Computed values

Within r²SCAN, orthorhombic Zn₂Cd₂SSeTe₂ (space group Pmm2) is found to have a calculated E_gap of 0.96 eV.